Calculated properties

1. clean W(110), surface W atom (bonded to H and 10 W, and to C of the adsorbate; 0.1 Å above the adsorbate-free surface's top heavy atom) beside intact adsorbed SiMe3(NHSiMe3), at a coverage of 0.88/nm²: r2SCAN ΔSCF on r2SCAN+rVV10 geometries (remark: its lab check passed, but had no case like this; at best metastable, as a reacted form is lower) W 4f7/2 core-level binding energy (CLBE, Fermi-level reference, aligned to one measured peak) 31.21 eV, XPS chemical shift of W 4f7/2 from the substrate component -0.18 eV, W 4f7/2 BE shift from the substrate line (initial-state part only) 0.00 eV, final-state component of the W 4f7/2 CLS (referenced to the substrate line) -0.18 eV
2. W(110)/a-Al$_2$O$_3$/W(110) stack with 6.2 extra O atoms per nm², W atom (bonded to 2 O at 1.97 to 2.36 Å and 8 W at 2.71 to 3.27 Å; in the electrode's outer plane) in a stack: r2SCAN ΔSCF (remark: atoms' shifts narrowly missed their lab check; one small model of the interface; the stack has a lower, rebuilt form) W 4f7/2 core-electron binding energy (CEBE) from the Fermi level, with one-line calibration to experiment 31.57 eV, shift in W 4f binding energy from its average over the electrode's interior tungsten atoms 0.46 eV
3. HfO$_2$ (amorphous, 6.7 surface OH per nm²), W atom (bonded to 6 F, and to O of the surface) of intact adsorbed WF6, at a coverage of 0.84/nm²: HSE06 ΔSCF on r2SCAN+rVV10 geometries (remark: its lab check passed, but had no case like this; one small patch, and a learned potential made the glass; partly dissociated, with a bond stretched by over 18%; its calibration, in a metal, may not carry over; a bond of the surface opens; less sure, as electrons probably drifted into a level that the hole pulls down; functionals disagree widely; less sure for a transition metal in a compound) W 4f7/2 binding energy (referenced to the vacuum level of the adsorbate-free surface, calibrated to one measured line) 42.38 eV
4. W(110)/amorphous HfO$_2$/W(110) stack, W atom (bonded to 1 O at 2.18 Å, 10 W at 2.65 to 3.22 Å and 1 Hf at 3.69 Å; in the electrode's outer plane) in a stack: r2SCAN ΔSCF (remark: atoms' shifts narrowly missed their lab check; one small model of the interface; the stack has a lower, rebuilt form) W 4f7/2 core-electron binding energy (CEBE) from the Fermi level, with one-line calibration to experiment 31.22 eV, shift in W 4f binding energy from its average over the electrode's interior tungsten atoms 0.14 eV
5. o-phase Hf$_{0.5}$Zr$_{0.5}$O$_2$ with W(001) top and bottom electrodes and 6.0 added O per nm², W atom (bonded to 1 O at 1.85 Å and 7 W at 2.66 to 3.20 Å; in the electrode's outer plane that the polarization points away from) in a stack: r2SCAN ΔSCF (remark: atoms' shifts narrowly missed their lab check; one small model of the interface; the stack has a lower, rebuilt form) W 4f7/2 core-electron binding energy (CEBE) from the Fermi level, with one-line calibration to experiment 31.34 eV, shift in W 4f binding energy from its average over the electrode's interior tungsten atoms 0.36 eV
6. (2×2)-O_hcp/Ru(0001) at θ_O = 0.25, W atom (in Cl3OW; bonded to O and 3 Cl, and to O and Ru of the surface) of reacted WOCl4 (split into Cl3OW (on O and Ru) and Cl (on Ru)), at a coverage of 0.99/nm²: PBEsol ΔSCF on r2SCAN+rVV10 geometries (remark: its lab check passed, but had no case like this; its calibration, in a metal, may not carry over; other products may be lower; less sure for a transition metal in a compound) W 4f7/2 core-level binding energy (CLBE, Fermi-level reference, aligned to one measured peak) 32.68 eV
7. amorphous InGaZnO4 with 6.9 OH per nm², W atom (in F4HOW; bonded to 4 F and O, and to 2 O of the surface) of the adsorbed product of the step O-WF5* + H2O → O-WF4(OH)* + HF (earlier: WF6 binds at O-H and loses F as HF), coverage 0.86 per nm²: PBEsol ΔSCF on r2SCAN+rVV10 geometries (remark: its lab check passed, but had no case like this; one small patch, and a learned potential made the glass; the surface is metastable, as it has a lower form; its calibration, in a metal, may not carry over; the product may have lower forms; less sure, as electrons probably drifted into a level that the hole pulls down; functionals disagree widely; less sure for a transition metal in a compound) W 4f7/2 binding energy (referenced to the vacuum level of the adsorbate-free surface, calibrated to one measured line) 41.12 eV
8. amorphous SiO2 between W(110) electrodes with 1.8 more O per nm², W atom (bonded to 1 O at 2.48 Å, 1 Si at 2.53 Å and 9 W at 2.74 to 3.27 Å; in the electrode's outer plane) in a stack: r2SCAN ΔSCF (remark: atoms' shifts narrowly missed their lab check; one small model of the interface; the stack has a lower, rebuilt form) W 4f7/2 core-electron binding energy (CEBE) from the Fermi level, with one-line calibration to experiment 31.12 eV, shift in W 4f binding energy from its average over the electrode's interior tungsten atoms 0.01 eV